| compound | symmetry | system | theory | remark | result |
|---|---|---|---|---|---|
| Y- and Mo-codoped o-Hf0.5Zr0.5O2 (Pca2₁), Y at 12.5% and Mo at 6.25% of the cation sublattice | - | zero pressure, single Hf13Zr13Y4Mo2O64 SQS realization, uniform (no nucleation or domain walls) switching through the tetragonal phase | DFT (LDA) | not checked against measurements; the tetragonal structure is distorted | switching barrier 28.5 meV per formula unit; energy of the reversed state relative to the start, with the dopants left in place 2.9 meV per formula unit; spontaneous polarization (half the charge switched along c) 52.1 μC/cm² |
| molybdenum | Im-3m | interstitial B paired with Cu substituting for Mo, pair at 1.87 Å in a cell of 108 lattice sites, no bridging host atoms, 5 Mo in the first shell of B | DFT (r2SCAN) | - | change in the relaxation volume on pairing -2.3 Å³; largest displacement of a host atom 0.33 Å; Bader charge of Cu -0.40 e; shortest Cu-Mo distance 2.57 Å; displacement of Cu off the lattice site 0.47 Å; Bader charge of B -0.86 e |
| vapor-phase YCl2(NiPr2) splitting into neutral YCl2 and NiPr2 fragments | - | - | r²SCAN-D4//ωB97X-D3(BJ) | not checked against measurements | bond dissociation energy at 0 K 3.74 eV |
| twofold-coordinated N with a dangling bond (bonded to two Si) near the Si3N4/Si(001) interface | - | 1.6 Å into the amorphous Si3N4 from interface 1, total charge -1, reaction: N-H + H in a bond of the channel → bare N + H2 | DFT (r2SCAN) | one path at one site in one model; the bonds that change differ from those named; not checked against measurements | forward barrier 2.28 eV; reverse barrier 0.54 eV; reaction energy (final less initial state) 1.74 eV |
| In_2 supported on β-Si3N4 (10-10) with 4.5 NH2 per nm² and 4.5 NH per nm² | - | putative global minimum, unreacted with the surface | r²SCAN+rVV10 | this method missed its lab check | binding energy per atom against isolated adatoms (positive if bound) 0.40 eV; energy to detach one atom as an isolated adatom 0.81 eV; binding energy per atom against free atoms (positive if bound) 1.29 eV |
| solid Fe(C10H16NO)(C5H5) (C10H16NO has SMILES CC([c-]1ccc(CO)c1)N(C)C) | - | molecular solid, space group P212121, 4 formula units in the primitive cell | rev-vdW-DF2 | - | density 1.451 g/cm³; shortest lattice constant 6.177 Å; middle lattice constant 10.394 Å; longest lattice constant 20.473 Å |
| ordered Mg0.5Zn0.5O | Pmc2_1 | Re dopant on a Mg site, alloy with an ordered atomic arrangement | hybrid DFT (HSE06) | - | distance from the Re atom to its nearest neighbour, O (charge +1) 1.87 Å; displacement of the Re atom from the lattice site (charge +1) 0.45 Å; distance from the Re atom to its nearest neighbour, O (charge 0) 1.85 Å; displacement of the Re atom from the lattice site (charge 0) 0.46 Å |
| sapphire (aluminum(III) oxide) | - | complex formed by a Hf dopant on an Al site and a C dopant on an Al site, charge +1, spin 1/2, about C3 symmetry, nucleus: Al with 6 O at 1.77 to 2.21 Å, 3.0 Å from the atom with the most spin, mean of 3 alike | hybrid DFT (HSE06) | this charge is never the stable one; the isotropic part lacks core polarization | principal ²⁷Al hyperfine value (smallest in size) 5.01 MHz; principal ²⁷Al hyperfine value (middle in size) 5.37 MHz; principal ²⁷Al hyperfine value (largest in size) 8.56 MHz |
| amorphous Al2O3 film on amorphous In3GaZn2O8 | - | O atom (bonded to 2 Al at 1.71 to 1.75 Å and 1 In at 2.16 Å; 2.9 Å from the defect's centre; 0.9 Å into the amorphous In3GaZn2O8 from the interface) at an O vacancy (charge +2; 1.2 Å into the amorphous Al2O3 from the interface) in a stack | HSE06 ΔSCF | atoms' shifts narrowly missed their lab check; one small model of the interface; includes a wider rearrangement of the stack | core-level O 1s binding-energy shift (relative to the mean line inside the amorphous In3GaZn2O8 without the defect) 0.94 eV |
| amorphous InGaZnO_x (In/Ga/Zn molar ratio 4/2/3) | - | O atom (bonded to 3 In and 1 Zn; 3.39 Å from the defect) at an O vacancy with one H 3.5 Å away (charge -1; as H on metal; the missing O was bonded to 3 In and 1 Zn; the metals nearest to the vacant site are In at 1.9 Å, In at 2.2 Å, In at 2.2 Å, In at 2.4 Å and Zn at 2.9 Å) | DFT (r2SCAN) | such values missed their lab check; a learned potential made the glass; it may ionize in a larger cell; metals trap two of the electrons, and in HSE06 such forms are almost never as stable as charge +1 | quadrupole coupling C_Q of ¹⁷O 0.78 MHz; field-gradient asymmetry η 0.36 |
| gaseous ClF2 | - | name: chlorine difluoride | G0W0@ωB97X-D3(BJ)//ωB97X-D3(BJ) | not checked against measurements | binding energy of occupied level 1 (counted from the highest, with levels of like energy grouped) 12.7 eV; binding energy of occupied level 2 (counted from the highest, with levels of like energy grouped) 13.1 eV; binding energy of occupied level 3 (counted from the highest, with levels of like energy grouped) 13.1 eV; binding energy of occupied level 4 (counted from the highest, with levels of like energy grouped) 14.6 eV; binding energy of occupied level 5 (counted from the highest, with levels of like energy grouped) 15.0 eV; binding energy of occupied level 6 (counted from the highest, with levels of like energy grouped) 15.9 eV |
| reaction Co(tmeda)Cl2(g) + 5/3 Al(CH3)3(g) → CoAl(s) + 2/3 AlCl3(g) + 9/2 C2H4(g) + 2 HCN(g) + 11/2 H2(g) | - | tmeda: tetramethylethylenediamine | RPBE//rev-vdW-DF2 | this method missed its lab check, putting depositions too far uphill | electronic reaction energy 4.10 eV; reaction free energy with each gas at 1 bar (200 °C) -3.58 eV; reaction free energy with each gas at 1 bar (300 °C) -4.88 eV; reaction free energy with each gas at 1 bar (400 °C) -6.19 eV |
| vacancy-compensated Sc-doped Pca2₁ Hf0.25Zr0.75O2, Sc on 6.25% of cation sites and vacancies on 1.56% of O sites | - | zero pressure, single Zr23Hf7Sc2O63 SQS realization, uniform (no nucleation or domain walls) switching through the tetragonal phase | DFT (r2SCAN) | the same calculation in r2SCAN+rVV10 missed its lab check; real films switch at far lower fields | intrinsic coercive field from the path's steepest slope (forward) 9.8 MV/cm; intrinsic coercive field from the path's steepest slope (backward) 9.0 MV/cm |
| bare Rh(111) | - | surface Rh atom (bonded to 9 Rh, and to Cl of the adsorbate; 0.1 Å above the adsorbate-free surface's top heavy atom; one of 2 alike) beside intact adsorbed GaCl3, coverage 1.01 per nm² | r²SCAN+rVV10 | at best metastable, as a reacted form is lower | shortest bond length Rh-Rh 2.66 Å; longest bond length Rh-Rh 2.75 Å; bond length Rh-Cl (to the adsorbate) 2.40 Å |
| wet-etch step in which aqueous F⁻ breaks the Ge-O bond of the GeO2 cluster model Ge(OH)3-OGe(OH)3 | - | plus 6 explicit H2O, etchant conc. 1 M, proceeding associatively | r²SCAN-D4/SMD//B3LYP-D4 | this method missed its lab check; the change with temperature is unreliable | log10 of the Eyring rate per bond in s⁻¹ (80 °C, 1 mol/L of etchant) 5.7 |
| diantimony tritelluride | - | Te primary knock-on atom (PKA), tetradymite-type host, struck atom bonded to 6 Sb, 140-atom supercell, 0 K, lattice from r2SCAN+rVV10, kick about 3° from [0001], 48° from a neighbour bond, straight-line path 2.4 Å from the Sb atom 2.1 Å ahead, one MD trajectory after a 10.9 eV recoil | r²SCAN molecular dynamics | - | distance of the struck atom from its site (at 78.72 fs) 2.42 Å; distance of the struck atom from its site (at 115.95 fs) 3.08 Å; distance of the struck atom from its site (at 175.71 fs) 3.78 Å; distance of the struck atom from its site (at 265.71 fs) 3.88 Å; distance of the struck atom from its site (at 393.21 fs) 3.32 Å |